First-principles data

compound & symmetry & system & method & ionization potential [eV] \\
\hline
cesium barium vanadium oxide (CsBaVO4) & P212121 & (011) slab & r²SCAN & 4.96 \\
Cs2MgGeTe4 & C2/c & (001) surface & r2SCAN+rVV10 & 4.23 \\